reaction Ru(PhEt)(chd)* → Ru(chd)* + PhEt* on Ru(10-15) precovered with 5.9 NH per nm², 1.69 nm² cell, PhEt: ethylbenzene, chd: 1,3-cyclohexadiene by r2SCAN+rVV10//rev-vdW-DF2 (remark: the same calculation in rev-vdW-DF2 missed its lab check on clean surfaces' barriers; the layer rearranges into a higher form than its reference, and a lower one may exist; the search may have missed a lower arrangement of the layer) -> transition-state energy relative to the gas-phase reactant -2.95 eV
the reaction Mo(CH2CHCHCH2)3* → Mo(CH2CHCHCH2)2(CH2CHCHCH)* + H* on Mo(110) precovered with 1.7 CH2CHCHCH2 per nm², 1.75 nm² cell by r2SCAN+rVV10//rev-vdW-DF2 (remark: the same calculation in rev-vdW-DF2 missed its lab check on clean surfaces' barriers; any barrier to entering the layer is left out) -> transition-state energy relative to the gas-phase reactant -4.22 eV
dissociation of adsorbed HCOOH into adsorbed HCOO and H on CO-precovered Ir(111) (7.8 CO per nm²), 1.03 nm² cell by rev-vdW-DF2 (remark: this method missed its lab check on clean surfaces' barriers; the layer rearranges into a higher form than its reference, and a lower one may exist; any barrier to entering the layer is left out) -> transition-state energy relative to the gas-phase reactant -0.05 eV
step Al(CH3CH(CH2)CH3)3* ⟶ Al(CH3CH(CH2)CH3)2* + CH3CH(CH2)CH3* over Al-terminated RuAl(100) bearing 13.6 × 10¹⁴ O atoms cm⁻², 1.61 nm² cell by r2SCAN+rVV10//rev-vdW-DF2 (remark: the same calculation in rev-vdW-DF2 missed its lab check on clean surfaces' barriers; the layer has a lower arrangement that the search missed; the saddle has no imaginary mode on a rigid slab; the surface itself rearranges; the layer rearranges into a lower form than its reference; the search may have missed a lower arrangement of the layer; may include a further rebuilding of the surface) -> transition-state energy relative to the gas-phase reactant -2.81 eV
SiHCl3* → SiHCl2* + Cl* on Si-terminated tetragonal WSi2(112) with 14.5 preadsorbed Si atoms/nm², 1.24 nm² cell by r2SCAN+rVV10//rev-vdW-DF2 (remark: the same calculation in rev-vdW-DF2 missed its lab check on clean surfaces' barriers; the search may have missed a lower arrangement of the layer; the saddle is mainly another motion than the bond's breaking) -> transition-state energy relative to the gas-phase reactant 0.01 eV
reaction NiCp(NO)* → Ni(NO)* + (Cp)* on Ni-terminated δ-Ni2Si(100) (axes b < a < c) precovered with 7.6 H per nm², 1.05 nm² cell by optB88-vdW//rev-vdW-DF2 (remark: the same calculation in rev-vdW-DF2 missed its lab check on clean surfaces' barriers; the barrier may be too high, as the path starts above the reactants' lowest state; the layer rearranges into a higher form than its reference, and a lower one may exist) -> transition-state energy relative to the gas-phase reactant -0.82 eV
reaction SiH3CH3* → CH3* + SiH3* on Si-terminated PtSi(011) (axes b < a < c) precovered with 17.7 Pt per nm², 1.58 nm² cell by optB88-vdW//rev-vdW-DF2 (remark: the same calculation in rev-vdW-DF2 missed its lab check on clean surfaces' barriers; only an estimate, as no saddle converged) -> transition-state energy relative to the gas-phase reactant 0.27 eV
dissociation of adsorbed O2 into 2 O adatoms on Rh(211) at an acetylacetonate coverage of 1.7 nm⁻², 1.78 nm² cell, acac: acetylacetonate by RPBE//rev-vdW-DF2 (remark: any barrier to entering the layer is left out) -> transition-state energy relative to the gas-phase reactant -1.47 eV
surface reaction TiF4(ad) → TiF3(ad) + F(ad) on the Si termination of C54-TiSi2(111) in the presence of 17.6 preadsorbed H atoms per nm², 1.36 nm² cell by r2SCAN+rVV10//rev-vdW-DF2 (remark: the same calculation in rev-vdW-DF2 missed its lab check on clean surfaces' barriers; the layer has a lower arrangement that the search missed; the surface itself rearranges; the layer rearranges into a higher form than its reference, and a lower one may exist; the search may have missed a lower arrangement of the layer; may include a further rebuilding of the surface) -> transition-state energy relative to the gas-phase reactant 0.57 eV, ETS(covered) − ETS(clean), both relative to the gas phase 0.69 eV
elementary step SiH3Cl* → SiH3* + Cl* on NbSi2(10-12) (Si termination) with CH3 pre-adsorbed at 7.8 per nm², 1.53 nm² cell by rev-vdW-DF2 (remark: this method missed its lab check on clean surfaces' barriers; the barrier may be too high, as the path starts above the reactants' lowest state; the surface itself rearranges; the layer rearranges into a higher form than its reference, and a lower one may exist; may include a further rebuilding of the surface; the barrier may be too low, as DFT didn't follow the whole path) -> transition-state energy relative to the gas-phase reactant 0.46 eV, ETS(covered) − ETS(clean), both relative to the gas phase 1.24 eV
the reaction Ni(acac)2* → Ni(acac)* + acac* on Ni/Si-terminated NiSi(111) precovered with 2.6 N(CH3)2 per nm², 1.54 nm² cell, acac: acetylacetonate by rev-vdW-DF2 (remark: this method missed its lab check on clean surfaces' barriers; the layer rearranges into a higher form than its reference, and a lower one may exist; a lower path may have been missed; any barrier to entering the layer is left out; DFT didn't follow the whole path) -> transition-state energy relative to the gas-phase reactant -0.88 eV